First-principles data

- Ge(001)-(2×1):Cl, reaction SiH4(g) + Cl* → H* + SiH3Cl(g) (exchange with a surface group; the two bonds swap partners) at a surface Ge atom, cell cross-section 2.56 nm² parallel to the surface: transition-state theory on r²SCAN+rVV10 (remark: not checked against measurements) log10(rate/s⁻¹) per free site from the gas at 1 Torr, 300 °C -7.2, log10(rate/s⁻¹) per free site from the gas at 1 Torr, 400 °C -5.6, log10(rate/s⁻¹) per free site from the gas at 1 Torr, 500 °C -4.4
- Si(100)-(2×1) slab fully H-capped at the dimers, one H per dimer atom, etch step (*Si)2(*SiH)SiH + H2(g) → (*Si)(*SiH)SiH2 + *SiH (H2 breaking the Si-Si back bond), simulation cell with a 1.18 nm² cross-section parallel to the surface: transition-state theory on r²SCAN+rVV10 (remark: this method missed its lab check on barriers) log10(rate/s⁻¹) per free site, from the gas at 1 Torr and 25 °C -38.2, log10(rate/s⁻¹) per free site, from the gas at 1 Torr and 250 °C -20.1, log10(rate/s⁻¹) per free site, from the gas at 1 Torr and 600 °C -10.4
- α-cristobalite SiO2(101) with surface densities of 2.4 × 10^14 cm⁻² OSiMe3 and 2.4 × 10^14 cm⁻² OH, etch step (*O)Si(CH3)3 + H2O(g) → *OH + Si(CH3)3(OH)(g) (H2O breaking the last Si-O back bond), simulation cell with a 1.63 nm² cross-section parallel to the surface: transition-state theory on r²SCAN+rVV10 (remark: this method missed its lab check on barriers; a higher saddle may lie on the way) log10(rate/s⁻¹) per free site, from the gas at 1 Torr and 250 °C -8.7, log10(rate/s⁻¹) per free site, from the gas at 1 Torr and 600 °C -4.6, log10 k_ads→TS (s⁻¹) at 25 °C, adsorbed state as reactant -18.0, log10 k_ads→TS (s⁻¹) at 250 °C, adsorbed state as reactant -5.1, log10 k_ads→TS (s⁻¹) at 600 °C, adsorbed state as reactant 1.7
- Si(001) 2×1 surface, H-terminated away from the reaction site, with one As atom immediately beneath the site, reaction SiH2Cl2(g) → SiH2Cl* + Cl* (dissociative adsorption) at the two atoms of one dimer (bare Si and bare Si), cell cross-section 2.36 nm² parallel to the surface: transition-state theory on RPBE//r²SCAN+rVV10 (remark: r2SCAN+rVV10 missed its lab check on barriers; a barrierless path may exist) log10(rate/s⁻¹) per free site from the gas at 1 Torr, 400 °C -4.2, log10(rate/s⁻¹) per free site from the gas at 1 Torr, 600 °C -2.9, log10(rate/s⁻¹) per free site from the gas at 1 Torr, 800 °C -2.0, log10(rate/s⁻¹) per free site from the gas at 1 Torr, 1000 °C -1.4
- H-covered Si(001)-2×1, reaction SnCl2(g) + H* → SnHCl2* (insertion in a surface bond) at a surface Ge atom next to Ge, 2.36 nm² cell: transition-state theory on HSE06-D3(BJ)//r²SCAN+rVV10 with a ωB97M-V cluster correction (remark: not checked against measurements) log10(r/s⁻¹) per free site from the gas at 1 Torr and 400 °C -5.3, log10(r/s⁻¹) per free site from the gas at 1 Torr and 600 °C -3.6, log10(r/s⁻¹) per free site from the gas at 1 Torr and 800 °C -2.6, log10(r/s⁻¹) per free site from the gas at 1 Torr and 1000 °C -1.8, log10 surface reaction rate constant (s⁻¹, from the adsorbed state, 400 °C) 1.6, log10 surface reaction rate constant (s⁻¹, from the adsorbed state, 600 °C) 4.2
- clean TiN(100), reaction SiH4 → SiH3* + H* (dissociative adsorption), cell cross-section 1.16 nm² parallel to the surface: transition-state theory on RPBE//r²SCAN+rVV10 (remark: r2SCAN+rVV10 missed its lab check on barriers; its electronic state is in doubt) log10(rate/s⁻¹) per free site from the gas at 1 Torr, 100 °C -9.6, log10(rate/s⁻¹) per free site from the gas at 1 Torr, 200 °C -7.0, log10(rate/s⁻¹) per free site from the gas at 1 Torr, 300 °C -5.2, log10(rate/s⁻¹) per free site from the gas at 1 Torr, 400 °C -4.0
- otherwise H-covered 4H-SiC(11-20), reaction H2(g) + Cl* → H* + HCl(g) (exchange with a surface group; the two bonds swap partners) at a surface Si atom, neighbouring C capped by H, 1.07 nm² simulation cell: transition-state theory on rev-vdW-DF2//r²SCAN+rVV10 (remark: not checked against measurements) log10(rate/s⁻¹) per free site from the gas at 1 Torr, 1100 °C -4.0, log10(rate/s⁻¹) per free site from the gas at 1 Torr, 1350 °C -2.7, log10(rate/s⁻¹) per free site from the gas at 1 Torr, 1600 °C -1.7
- β-Si3N4 (0001) surface with NH2 and NH densities of 6.0 and 6.0 nm⁻², respectively, reaction N-Hf(NH2)(NMe2)2* + NH3 → N-Hf(NH2)2(NMe2)* + HNMe2 (co-reactant's ligand exchange; following N-H* + Hf(NMe2)4 → N-Hf(NMe2)3* + HNMe2 and then N-Hf(NMe2)3* + NH3 → N-Hf(NH2)(NMe2)2* + HNMe2; the grafted Hf is bonded to one NH and one NH2 of the surface), cell cross-section 1.50 nm² parallel to the surface: transition-state theory on RPBE//r²SCAN+rVV10 (remark: r2SCAN+rVV10 missed its lab check on barriers; the products lie above the transition state) log10(rate/s⁻¹) per free site from the gas at 1 Torr, 100 °C -4.1, log10(rate/s⁻¹) per free site from the gas at 1 Torr, 200 °C -2.7, log10(rate/s⁻¹) per free site from the gas at 1 Torr, 300 °C -1.9, log10(rate/s⁻¹) per free site from the gas at 1 Torr, 400 °C -1.2
- adsorbate-free Si(001)-2×1 with one Ga atom on the nearest crystallographically similar top site not bonded to the site, reaction SiH3CH3(g) → SiH2CH3* + H* (dissociative adsorption) at the two atoms of one dimer (bare Si and bare Si), cell cross-section 2.36 nm² parallel to the surface: transition-state theory on r²SCAN+rVV10 (remark: this method missed its lab check on barriers) log10(rate/s⁻¹) per free site from the gas at 1 Torr, 400 °C 3.1, log10(rate/s⁻¹) per free site from the gas at 1 Torr, 600 °C 2.8, log10(rate/s⁻¹) per free site from the gas at 1 Torr, 800 °C 2.7, log10(rate/s⁻¹) per free site from the gas at 1 Torr, 1000 °C 2.6, log10 k_ads→TS (k in s⁻¹) at 400 °C 10.2, log10 k_ads→TS (k in s⁻¹) at 600 °C 10.6
- non-crystalline Si2N2O with functional groups at areal densities of 1.7 nm⁻² (NH2), 3.4 nm⁻² (OH) and 3.4 nm⁻² (NH), etch step (*NH)2(*O)SiF + HF(g) → (*NH)2SiF2 + *OH (HF breaking the Si-O back bond), Si site with initial bond lengths Si–F 1.59 Å, Si–O 1.64 Å, Si–N 1.69 and 1.71 Å, 1.64 Å bond cleaved, 1.18 nm² cell: transition-state theory on HSE06-D3(BJ)//r²SCAN+rVV10 (remark: r2SCAN+rVV10 missed its lab check on barriers; its edge-sharing tetrahedra may be unusually reactive; one patch of a glass that a learned potential made; one site of one small amorphous model; the surface is metastable, as it has a lower form) log10(r/s⁻¹) for barrier crossing per vacant site from the gas at 1 Torr and 25 °C -15.3, log10(r/s⁻¹) for barrier crossing per vacant site from the gas at 1 Torr and 250 °C -7.7, log10(r/s⁻¹) for barrier crossing per vacant site from the gas at 1 Torr and 600 °C -3.5, log10 of the elementary-step rate constant in s⁻¹ from the adsorbed state at T = 25 °C -11.7, log10 of the elementary-step rate constant in s⁻¹ from the adsorbed state at T = 250 °C -1.5, log10 of the elementary-step rate constant in s⁻¹ from the adsorbed state at T = 600 °C 3.9
- clean Si(001)-2×1, with one Sb atom just under the site, reaction AsH3(g) → AsH2* + H* (dissociative adsorption) at the two atoms of one dimer (bare Si and bare Si), 2.36 nm² cell: transition-state theory on r²SCAN+rVV10 (remark: this method missed its lab check on barriers) log10(rate/s⁻¹) per free site from the gas at 1 Torr, 400 °C 4.4, log10(rate/s⁻¹) per free site from the gas at 1 Torr, 600 °C 4.0, log10(rate/s⁻¹) per free site from the gas at 1 Torr, 800 °C 3.8, log10(rate/s⁻¹) per free site from the gas at 1 Torr, 1000 °C 3.6
- GaF3(01-12) slab at its fivefold-coordinated site, ligand transfer F* + SiCl4 → Cl* + SiFCl3, which hands Cl to a top Ga atom (originally bonded to 5 F), simulation cell with a 2.01 nm² cross-section parallel to the surface: transition-state theory on r²SCAN+rVV10 (remark: this method missed its lab check on barriers) log10(rate/s⁻¹) per free site, from the gas at 1 Torr and 150 °C 4.2, log10(rate/s⁻¹) per free site, from the gas at 1 Torr and 250 °C 3.4, log10(rate/s⁻¹) per free site, from the gas at 1 Torr and 350 °C 3.0, log10 k_ads→TS (s⁻¹) at 150 °C, adsorbed state as reactant 7.6, log10 k_ads→TS (s⁻¹) at 250 °C, adsorbed state as reactant 8.4, log10 k_ads→TS (s⁻¹) at 350 °C, adsorbed state as reactant 8.9